First-principles data

r2SCAN+D3(BJ) run on KNaCdS2 [I-4m2] finished: cell volume per atom = 25 Å^3/atom
HSE06 hybrid DFT run on LaPt₃P [P4mm, no. 99] finished: B0 = 168 GPa
PET-MAD-S 1.6 (machine-learned potential) run on Ti₂CAs [R3m, no. 160] finished: elastic stiffness coefficient c44 = 145.0 GPa, ν_VRH = 0.227, longitudinal wave velocity of the polycrystalline aggregate = 7.207 km s⁻¹, polycrystalline transverse sound velocity = 4.285 km s⁻¹, Debye temperature from elastic constants = 597.5 K
DFT (PBEsol) run on LiNbRhTl [F4̄3m, no. 216] finished: cell volume per atom = 16 Å^3/atom
PET-OMAD-S (machine-learned potential) run on InCu2Sn4 [R-3m], +2% biaxial strain in the (11-20) plane, other dimensions held (remark: without LO-TO splitting) finished: top zone-centre optical mode = 142 cm^-1
optB88-vdW run on MgZr₂Rh [P4mm, no. 99], uniaxial strain ε = +1.5% along [110] finished: calculated bandgap energy = 0.0 eV
r2SCAN meta-GGA run on Sr₂Au₂CoO₂S₂ [I4/mmm, no. 139] finished: wavenumber of the lowest-lying optical phonon at the Brillouin zone centre (negative if imaginary) = -82.90 cm^-1
HSE06 hybrid DFT run on Ca₂AuAg [Fm3̄m, no. 225] (remark: doubtful: it includes the strain energy of another functional's geometry) finished: ΔEf = -0.5 eV per atom